First-principles data

Crystal & Symmetry & System & Functional & Remark & Result & lab value \\
\hline
KRhTe2 & P-3m1 & - & LDA & - & calculated smallest direct gap 0.763 eV & - \\
orthorhombic BIn3P4 & #25 & - & QSGW & - & calculated smallest direct gap 1.335 eV & - \\
cubic InO4P & #216 & - & HSE & - & calculated smallest direct gap 5.159 eV & - \\
orthorhombic ordered Cs0.25K0.75Cl & #65 & biaxially strained by +1.5% in the (010) plane & M11 & - & calculated smallest direct gap 10.50 eV & - \\
TeS2 & C2 & - & evGW0@PBEsol & - & calculated smallest direct gap 2.205 eV & - \\
tetragonal B2GaN2P & #119 & biaxially strained by -0.5% in the (110) plane & TASK & - & calculated smallest direct gap 1.417 eV & - \\
CsBiSTe & R3m & - & HSE & - & calculated smallest direct gap 2.069 eV & - \\
tetragonal ordered Zr0.5Ti0.5PtSi & #115 & biaxially strained by -0.8% in the (100) plane & HSE & - & calculated smallest direct gap 1.733 eV & - \\
tetragonal AgBGeO4 & #82 & - & r²SCAN+rVV10 & - & calculated smallest direct gap 2.604 eV & - \\
monoclinic Ga2MgSe2Te2 & #5 & biaxially strained by +1% in the (100) plane & GGA-PBEsol & - & calculated smallest direct gap 1.415 eV & - \\
trigonal As2Ga3P & #156 & +0.5% uniaxial strain parallel to [0001] & RS-DDH & - & calculated smallest direct gap 1.335 eV & - \\
Ca2Al2O5 & Ima2 & - & GGA-PBEsol & - & calculated smallest direct gap 3.636 eV & - \\
rhombohedral ordered Sn0.4Ge0.6 & #166 & - & HSE & doubtful & calculated smallest direct gap 0.308 eV & - \\
tetragonal AgHI2 & #140 & same cell size and shape as KHI2 & r²SCAN & - & calculated smallest direct gap 1.426 eV & - \\
ClNa & - & biaxially strained by +1.6% in the (110) plane & HSE & - & calculated smallest direct gap 6.410 eV & unstrained ClNa (rock salt (B1), Fm-3m): band gap = 8.44 eV \\
Mg2HgZnS4 & P3m1 & at 1 GPa & HSE & - & calculated smallest direct gap 2.177 eV & - \\
tetragonal Ba2FHI2 & #115 & same cell size and shape as Ba2HFBr2 & HSE & - & calculated smallest direct gap 4.348 eV & - \\
Sr2RuH6 & Fm-3m & +3% biaxial strain in the (001) plane & HSE & - & calculated smallest direct gap 3.614 eV & - \\
rhombohedral H6OsTh & #166 & P = 2 GPa & PBEsol0 & - & calculated smallest direct gap 4.414 eV & - \\
rhombohedral Al4C3 & #166 & - & r²SCAN0 & - & calculated smallest direct gap 3.890 eV & - \\
tetragonal Ag2S2Sr & #141 & under uniaxial strain of +2% in the [110] direction, other dimensions fixed & M08-SO & - & calculated smallest direct gap 4.833 eV & - \\
monoclinic C3Mg2 & #12 & +3.6% uniaxial strain parallel to [001] & r²SCAN+D4 & - & calculated smallest direct gap 2.196 eV & - \\
hexagonal LuN4Sc3 & #187 & - & HSE & - & calculated smallest direct gap 2.138 eV; hole mass (harmonic mean over directions) 0.340 m_e & - \\
monoclinic CaIn2OS3 & #8 & - & DD-r²SCANH & - & calculated smallest direct gap 3.152 eV & - \\